First-principles data

compound, space group, case, experiment, method, remark, result
orthorhombic NaAgAl, Cmcm, -, -, r2SCAN, -, formation energy -0.1 eV/atom
cubic BeS, Pm-3n, -, "BeS (F-43m): cohesive energy 4.34 eV per atom (four-coordinate structure); BeS (ZnS type, F-43m): density 2.36 g/cm³", r2SCAN, -, density 1.89 g/cm³; energy above competing phases 194 meV/atom; cohesive energy 4.40 eV/atom
KB2PO6, Pna21, -, -, r2SCAN+rVV10, -, calculated band gap 6.2 eV
monoclinic Sn4Sb5Te3, Cm, no spin, -, r2SCAN+rVV10, -, density 6.46 g/cm³; cohesive energy 3.07 eV/atom; states at Fermi level 0.258 per eV per atom
B4 MgSe, -, -, -, r2SCAN+rVV10, -, static dielectric constant 7
hexagonal LiPt2Cu, P63/mmc, -, -, r2SCAN, -, resistivity at 300 K 5 μΩ cm
tetragonal BaZn2Si2, I4/mmm, -, -, r2SCAN, -, density 5.27 g/cm³; energy above competing phases -15 meV/atom; cohesive energy 3.22 eV/atom; states at Fermi level 0.16 per eV per atom
tetragonal Li3AgCr2O8, P-4, -, -, HSE06, -, calculated band gap 3.2 eV
orthorhombic PdNb2O6, Immm, -, -, "r2SCAN, of the electrons alone, at long wavelengths", -, refractive index 2.736; birefringence 0.446
K3SbSe3S, R3c, "gap: HSE06, wavelength: 589, thickness: 500", -, "r2SCAN+rVV10 with independent particles and HSE06's gap, at 589 nm", -, "refractive index at 589 nm, if that lies below the direct gap 2.29; birefringence at 589 nm, if that lies below the direct gap 0.099"
orthorhombic AgZn2InTe4, Pmn21, -, -, "r2SCAN+rVV10, averaged at 300 K", -, mean hole mass 0.69 mₑ
CsRbBr6, P21, -, -, r2SCAN, -, density 3.72 g/cm³; energy above competing phases 6 meV/atom; cohesive energy 2.25 eV/atom
trigonal Rb3BrF, P3m1, -, -, rev-vdW-DF2, -, density 2.98 g/cm³; energy above competing phases 79 meV/atom; states at Fermi level 0.19 per eV per atom
Cs4Cu2PdS6, P-1, -, -, r2SCANh, -, magnetic moment 0.0 μB/atom
tetragonal ThTiO4, I41/a, -, -, r2SCAN, -, density 7.27 g/cm³; cohesive energy 7.41 eV/atom
rhombohedral Ba2Mg17, R-3m, -, -, r2SCAN, -, formation energy -0.1 eV/atom
monoclinic K3Si3B2O10Cl, C2, gap: G0W0, -, the Bethe-Salpeter equation (on r2SCAN's bands), -, binding energy of the lowest singlet exciton by the Bethe-Salpeter equation 1.131 eV; height of the first bright exciton above the lowest singlet 0.000 meV; separation of the lowest singlet from the first that isn't dark 0.000 meV; total oscillator strength of the first bright exciton 0.79 per nm³; best-polarised oscillator strength of the first bright exciton 2.4 per nm³; height of the lowest singlet exciton above the lowest triplet 252.0 meV
hexagonal RhBe3, P63/mmc, -, -, PBEsol, -, magnetic moment 0.0 μB/atom
triclinic Cs2In2(Te4O10)(TeO3)2, P-1, -, -, HSE06, -, formation energy -1.3 eV/atom
trigonal Rb2LiAlF6, P-3m1, -, -, r2SCAN, -, calculated band gap 8.1 eV
rhombohedral Mg3Pt2Be3, R-3m, -, -, PBEsol with the coupling to phonons, -, Sommerfeld coefficient γ 12.96 mJ/(mol K²)
orthorhombic LiNi3O4, Cmmm, -, -, r2SCAN+U, the magnetic order is undecided, largest atomic moment 1.67 μB; magnetisation 0.17 T; size of the spin polarisation at Fermi level 99 %; lead of parallel spins over the best other order -47 meV per magnetic atom
rhombohedral HfSnO3, R3m, -, -, r2SCAN with spin-orbit coupling, -, Rashba coefficient of the valence edge in r2SCAN 0.16 eV Å; valley splitting of the valence edge in r2SCAN 0.000 meV
tetragonal SnF2, P4/mbm, -, SnF2 (C2/c): formation enthalpy -648.5 kJ/mol (298.15 K), r2SCAN+rVV10, -, formation energy -2.3 eV/atom
rhombohedral RbCdF3, R-3, -, -, r2SCAN, -, static dielectric constant 6
orthorhombic BaSrPt, Pnma, no spin, -, r2SCAN, -, formation energy -0.7 eV/atom
orthorhombic Si(NH2)2, Cmc21, -, -, HSE06, -, calculated band gap 2.1 eV
monoclinic SrCa2C3S, P21, -, -, "r2SCAN, an upper bound", -, depth of the polar well 2.7 meV per atom; barrier to reversing the polarisation 2.7 meV per atom
trigonal PtBeSi3, P3m1, -, -, r2SCAN, -, volume 17 Å³/atom
tetragonal LiAg2VO4, I-42m, -, -, r2SCAN, -, magnetic moment 0.0 μB/atom
tetragonal NaBiS2, P4/nmm, -, -, "r2SCAN+rVV10, averaged at 300 K", -, mean hole mass 0.36 mₑ
trigonal Mg2Ti4C3O3, P-3m1, -, -, r2SCAN, -, magnetic moment 0.0 μB/atom